With scalar-relativistic r2SCAN, we obtain for an isolated neutral Na–Lu atom pair (lowest electronic state found) an energy of the next electron configuration found above the lowest (0.25 Å apart) of 0.95 eV, an energy of the next electron configuration found above the lowest (0.6 Å apart) of 0.98 eV, an energy of the next electron configuration found above the lowest (0.7 Å apart) of 0.80 eV, an energy of the next electron configuration found above the lowest (0.8 Å apart) of 0.60 eV, an energy of the next electron configuration found above the lowest (0.9 Å apart) of 0.68 eV and an energy of the next electron configuration found above the lowest (1 Å apart) of 0.67 eV.